Relaxed structures from a DFT study of the aqueous equilibrium [MoO(OH)2(H2O)3]⁺ ⇌ [MoO(OH)3(H2O)] + H2O + H⁺

They can include metastable forms and fragments. Learned potentials proposed many of the starting structures.

A dissolved species (8 H, 1 Mo and 6 O atoms, charge +1, doublet), relaxed in B3LYP-D4 in a continuum of water:
15
pbc="F F F"
Mo -0.477 0.551 -0.393
O 0.302 -1.432 0.605
O -2.181 0.067 0.328
O -0.672 -0.561 -1.934
O 0 1.143 1.655
O -0.673 2.127 -0.941
O 1.669 0.569 -0.899
H 0.704 -2.063 -0.015
H 0.936 -1.343 1.336
H -2.813 -0.419 -0.228
H -1.538 -0.961 -2.124
H -0.464 0.683 2.377
H 0.937 1.198 1.915
H 1.966 -0.118 -1.522
H 2.304 0.558 -0.161

A dissolved species (6 H, 1 Mo and 5 O atoms, charge +1, doublet), relaxed in B3LYP-D4 in a continuum of water:
12
pbc="F F F"
Mo 0.471 -0.292 0.184
O 0.486 1.55 -0.873
O 0.812 -0.982 -1.561
O -0.571 -1.812 0.675
O -0.947 0.69 1.433
O 1.902 -0.36 1.047
H 0.54 1.573 -1.845
H 0.028 2.354 -0.569
H 0.703 -1.934 -1.73
H -0.507 -2.629 0.151
H -1.735 0.211 1.749
H -1.18 1.631 1.338

A dissolved species (8 H, 1 Mo and 6 O atoms, charge +1, doublet), relaxed in B3LYP-D4 in a continuum of water:
15
pbc="F F F"
Mo 0.655 0.142 -0.488
O 0.92 -1.086 1.338
O -0.065 1.297 -1.83
O 1.358 1.66 0.45
O -0.798 -1.304 -1.223
O 1.988 -0.616 -1.177
O -1.196 0.537 0.873
H -1.316 1.465 1.135
H 1.141 -2.024 1.204
H 1.717 1.481 1.336
H 0.191 2.235 -1.798
H -1.135 -1.98 -0.61
H -2.064 0.228 0.563
H -1.561 -0.97 -1.727
H 0.166 -1.062 1.953

A dissolved species (8 H, 1 Mo and 6 O atoms, charge +1, doublet), relaxed in B3LYP-D4 in a continuum of water:
15
pbc="F F F"
Mo -0.824 -0.191 -0.028
O -0.702 1.149 1.378
O -0.394 -1.607 1.475
O -0.029 -1.389 -1.342
O 1.541 0.243 0.128
O -2.468 -0.483 -0.171
O -0.712 1.335 -1.485
H -0.318 2.019 1.181
H 0.095 -2.415 1.234
H -0.044 -1.288 2.326
H 0.671 -2.004 -1.069
H 1.834 1.078 0.526
H 2.072 0.127 -0.676
H -0.173 1.176 -2.281
H -0.549 2.251 -1.196

A dissolved species (8 H, 1 Mo and 6 O atoms, charge +1, doublet), relaxed in B3LYP-D4 in a continuum of water:
15
pbc="F F F"
Mo -0.471 0.493 -0.397
O 0.312 -1.474 0.533
O -2.199 0.129 0.335
O -0.741 -0.631 -1.92
O 0.026 1.055 1.651
O -0.548 2.07 -0.974
O 1.69 0.503 -0.95
H 0.582 -2.169 -0.09
H 0.997 -1.443 1.221
H -2.872 -0.297 -0.223
H -1.63 -0.98 -2.102
H -0.526 0.691 2.366
H 0.952 0.979 1.944
H 2.243 -0.24 -0.655
H 2.184 1.314 -0.74

A dissolved species (8 H, 1 Mo and 6 O atoms, charge +1, doublet), relaxed in B3LYP-D4 in a continuum of water:
15
pbc="F F F"
Mo -0.474 0.55 -0.385
O 0.308 -1.43 0.615
O -2.178 0.071 0.336
O -0.669 -0.565 -1.923
O 0.01 1.15 1.661
O -0.668 2.125 -0.939
O 1.676 0.574 -0.878
H 0.733 -2.052 0.002
H 0.917 -1.346 1.367
H -2.817 -0.407 -0.22
H -1.539 -0.951 -2.121
H -0.476 0.72 2.386
H 0.946 1.177 1.928
H 1.936 0.056 -1.66
H 2.296 0.326 -0.17

A dissolved species with 12 outer waters (32 H, 1 Mo and 18 O atoms, charge +1, doublet), relaxed in B3LYP-D4 in a continuum of water:
51
pbc="F F F"
Mo -1.392 1.117 0.437
O -0.728 -1.051 1.149
O -3.224 0.613 0.702
O -1.369 0.112 -1.264
O -1.376 1.307 2.522
O -1.455 2.726 -0.045
O 0.76 1.233 0.479
H -0.341 -1.542 0.404
H -0.046 -1.119 1.87
H -3.609 -0.022 0.061
H -2.156 -0.46 -1.391
H -2.016 0.705 3.017
H -0.497 1.307 3.023
H 1.356 0.434 0.445
H 1.196 1.956 -0.073
O 1.462 2.235 -3.475
H 0.486 2.086 -3.512
H 1.851 1.331 -3.471
O 0.852 1.201 3.879
H 1.506 1.86 3.598
H 1.196 0.334 3.552
O -1.26 1.787 -3.431
H -1.564 1.274 -4.194
H -1.333 1.17 -2.662
O 4.374 0.196 -1.266
H 3.833 0.006 -2.071
H 5.184 -0.324 -1.375
O -3.06 -0.334 3.738
H -3.158 -1.104 3.133
H -2.698 -0.701 4.56
O -3.077 -2.356 1.744
H -2.178 -1.998 1.552
H -2.934 -3.268 2.041
O -3.621 -1.623 -0.933
H -4.441 -1.918 -1.354
H -3.568 -2.092 -0.071
O 0.668 -1.586 -1.699
H -0.093 -0.948 -1.618
H 0.291 -2.418 -2.022
O 1.878 3.099 -0.965
H 2.836 3.116 -0.82
H 1.759 2.809 -1.913
O 1.413 -1.223 2.787
H 1.647 -2.032 3.266
H 1.98 -1.195 1.977
O 2.416 -0.874 0.315
H 3.213 -0.523 -0.156
H 1.88 -1.32 -0.379
O 2.544 -0.317 -3.256
H 2.754 -0.816 -4.059
H 1.862 -0.848 -2.773

A dissolved species with 12 outer waters (32 H, 1 Mo and 18 O atoms, charge +1, doublet), relaxed in B3LYP-D4 in a continuum of water:
51
pbc="F F F"
Mo -1.441 0.398 -0.916
O -0.568 -1.625 -0.302
O -3.122 -0.301 -0.284
O -1.75 -0.463 -2.633
O -0.791 0.726 1.073
O -1.77 2.038 -1.183
O 0.575 0.675 -1.64
H -0.526 -2.354 -0.99
H 0.296 -1.622 0.185
H -3.128 -0.842 0.529
H -2.589 -0.945 -2.721
H -1.096 0.177 1.848
H 0.189 0.896 1.235
H 1.242 -0.065 -1.676
H 1.064 1.47 -1.283
O -1.447 -0.675 3.259
H -1.902 -1.425 2.798
H -0.627 -1.052 3.615
O -0.352 4.346 -0.382
H -0.577 4.579 0.531
H -0.973 3.627 -0.621
O -0.53 -3.57 -2.092
H 0.187 -3.323 -2.737
H -0.25 -4.414 -1.707
O -0.181 -0.687 -4.829
H -0.756 -0.548 -4.034
H 0.281 0.155 -4.956
O 1.307 2.297 4.017
H 1.502 3.244 4.092
H 0.327 2.225 4.13
O 1.412 -2.659 -3.739
H 1.897 -2.185 -3.029
H 0.901 -1.948 -4.197
O -1.416 1.938 4.313
H -1.926 2.537 3.747
H -1.579 1.044 3.946
O 1.836 2.779 -0.592
H 1.117 3.459 -0.5
H 2.556 3.2 -1.087
O 1.74 1.149 1.603
H 1.674 1.627 2.47
H 1.963 1.811 0.91
O -2.494 -2.438 1.548
H -1.768 -2.372 0.887
H -2.728 -3.376 1.613
O 2.509 -1.179 -1.655
H 2.445 -1.415 -0.698
H 3.377 -0.762 -1.77
O 1.841 -1.488 0.948
H 2.143 -2.09 1.644
H 1.905 -0.571 1.31

A dissolved species with 12 outer waters (32 H, 1 Mo and 18 O atoms, charge +1, doublet), relaxed in B3LYP-D4 in a continuum of water:
51
pbc="F F F"
Mo -1.405 1.547 -0.257
O 0.428 0.048 -0.527
O -2.147 -0.016 0.623
O -1.917 0.83 -1.987
O -0.193 1.968 1.422
O -2.546 2.751 0.046
O -0.054 2.769 -1.346
H 0.226 -0.738 -1.095
H 1.286 0.41 -0.853
H -2.516 -0.7 0.015
H -2.349 -0.057 -1.976
H -0.342 1.583 2.344
H 0.802 2.03 1.307
H 0.256 2.409 -2.22
H 0.648 3.35 -0.917
O 1.086 -1.519 1.7
H 0.888 -0.907 0.952
H 0.227 -1.583 2.178
O 2.458 2.096 1.306
H 2.607 1.482 2.064
H 2.744 1.619 0.496
O 1.042 -3.782 0.132
H 1.944 -4.093 -0.041
H 1.143 -3.025 0.761
O 0.157 1.426 -3.65
H -0.638 1.031 -3.211
H 0.826 0.725 -3.633
O -0.319 0.998 3.854
H 0.635 0.772 3.9
H -0.766 0.135 3.695
O -2.766 -1.718 -1.442
H -1.888 -2.119 -1.637
H -3.461 -2.324 -1.788
O 1.671 4.332 -0.128
H 2.388 4.676 -0.683
H 2.103 3.722 0.507
O -4.799 -3.333 -2.385
H -4.837 -4.2 -1.951
H -4.721 -3.538 -3.33
O -1.417 -1.29 2.847
H -1.777 -0.84 2.033
H -2.079 -1.941 3.124
O 2.359 0.26 3.335
H 3.068 -0.114 3.88
H 2.008 -0.486 2.783
O -0.11 -2.289 -1.818
H 0.259 -2.464 -2.696
H 0.342 -2.918 -1.196
O 2.9 0.996 -1.211
H 2.971 1.687 -1.889
H 3.578 0.341 -1.435

A dissolved species with 12 outer waters (32 H, 1 Mo and 18 O atoms, charge +1, doublet), relaxed in B3LYP-D4 in a continuum of water:
51
pbc="F F F"
Mo -1.045 1.412 -0.463
O -0.954 -0.364 1.011
O -2.817 1.724 0.232
O -1.821 0.107 -1.683
O -0.238 2.304 1.285
O -0.7 2.727 -1.462
O 0.904 0.579 -0.868
H -1.41 -1.196 0.689
H -0.076 -0.662 1.357
H -2.873 2.18 1.097
H -2.792 0.072 -1.705
H -0.912 2.508 2.004
H 0.593 1.923 1.711
H 1.109 -0.402 -0.854
H 1.363 0.979 -1.654
O 1.47 -1.3 1.833
H 1.497 -2.03 2.469
H 1.673 -1.685 0.943
O 1.622 -1.973 -0.753
H 2.386 -2.112 -1.358
H 0.914 -2.588 -1.069
O 3.612 -2.303 -2.645
H 4.471 -1.872 -2.511
H 3.824 -3.217 -2.894
O 1.797 -0.829 -4.254
H 2.437 -1.371 -3.745
H 1.913 0.077 -3.9
O 1.912 1.32 2.425
H 1.881 0.353 2.228
H 2.723 1.645 2.006
O -2.264 2.666 2.893
H -2.306 3.327 3.623
H -2.341 1.768 3.296
O -2.17 -2.591 0.221
H -1.593 -2.998 -0.472
H -2.196 -3.237 0.944
O -0.46 -3.439 -1.722
H -0.393 -4.341 -2.071
H -0.606 -2.834 -2.506
O -0.783 -1.562 -3.579
H 0.135 -1.275 -3.81
H -1.12 -0.895 -2.933
O -2.359 4.607 4.846
H -3.107 4.517 5.458
H -1.576 4.604 5.42
O 2.059 1.692 -3.021
H 2.953 2.052 -2.905
H 1.522 2.436 -3.34
O -2.313 -0.01 3.444
H -1.826 -0.164 2.602
H -1.719 -0.333 4.139

A dissolved species with 12 outer waters (32 H, 1 Mo and 18 O atoms, charge +1, doublet), relaxed in B3LYP-D4 in a continuum of water:
51
pbc="F F F"
Mo -0.715 0.259 -1.244
O 0.585 -1.436 -0.178
O -2.122 -0.684 -0.3
O -0.719 -1.078 -2.649
O -0.245 1.239 0.588
O -1.46 1.597 -1.941
O 1.245 0.809 -1.902
H 1.51 -1.508 -0.507
H 0.64 -1.368 0.787
H -2.524 -1.432 -0.803
H -1.455 -1.731 -2.599
H -0.896 1.241 1.372
H 0.67 1.057 0.961
H 1.965 0.126 -1.843
H 1.625 1.701 -1.594
O -5.178 -2.216 -3.496
H -5.162 -2.607 -4.384
H -5.983 -2.573 -3.088
O 0.787 -0.933 3.403
H -0.074 -1.214 3.003
H 1.164 -1.722 3.82
O -1.661 -1.449 2.256
H -2.236 -2.192 2.49
H -1.83 -1.253 1.296
O 3.688 2.864 1.114
H 3.562 3.613 1.716
H 3.159 2.131 1.5
O 2.12 0.642 1.633
H 1.766 0.037 2.333
H 2.557 0.058 0.992
O -2.903 -2.669 -2.057
H -3.739 -2.565 -2.577
H -2.823 -3.614 -1.857
O 1.46 -2.268 -3.757
H 0.635 -1.856 -3.386
H 1.281 -3.22 -3.777
O -0.208 4.008 -0.063
H -0.06 4.515 0.75
H -0.313 3.079 0.233
O -1.828 1.28 2.645
H -1.967 0.309 2.71
H -1.196 1.478 3.378
O 2.849 -1.31 -1.675
H 2.524 -1.782 -2.488
H 3.816 -1.363 -1.669
O 2.169 3.135 -1.193
H 1.361 3.581 -0.845
H 2.76 3.066 -0.405
O 0.119 1.481 4.608
H 0.466 0.615 4.294
H 0.815 2.121 4.395

A dissolved species with 12 outer waters (32 H, 1 Mo and 18 O atoms, charge +1, doublet), relaxed in B3LYP-D4 in a continuum of water:
51
pbc="F F F"
Mo -1.277 0.811 -0.528
O -0.594 -1.07 0.538
O -2.859 0.869 0.609
O -2.219 -0.408 -1.657
O -0.235 1.567 1.179
O -1.288 2.303 -1.335
O 0.562 0.351 -1.579
H -0.607 -1.92 0.016
H 0.296 -1.035 0.976
H -3.636 0.426 0.23
H -1.701 -0.969 -2.289
H -0.445 1.203 2.095
H 0.76 1.636 1.126
H 1.069 -0.494 -1.422
H 1.245 1.083 -1.617
O -0.876 -2.223 -3.218
H 0.01 -1.905 -3.45
H -0.747 -2.765 -2.405
O -0.785 0.648 3.583
H -1.747 0.886 3.623
H -0.356 1.191 4.262
O -2.615 -2.05 2.254
H -2.224 -2.304 3.103
H -1.889 -1.608 1.762
O -3.398 1.25 3.231
H -3.62 2.18 3.384
H -3.245 1.175 2.254
O 0.58 4.335 -1.881
H -0.167 3.733 -1.679
H 0.578 4.986 -1.162
O 2.424 1.648 1.026
H 2.885 2.292 1.583
H 2.558 1.933 0.083
O -0.73 -3.418 -0.753
H -0.018 -4.031 -0.514
H -1.562 -3.788 -0.352
O 1.942 -1.009 1.469
H 2.244 -0.07 1.431
H 2.239 -1.365 2.319
O 2.364 2.293 -1.568
H 3.089 2.273 -2.239
H 1.839 3.118 -1.716
O 4.374 2.224 -3.43
H 5.259 2.177 -3.035
H 4.326 1.449 -4.011
O -3.038 -4.098 0.473
H -2.945 -3.426 1.195
H -3.057 -4.956 0.922
O 2.082 -1.81 -1.154
H 2.205 -1.668 -0.188
H 2.952 -1.65 -1.548
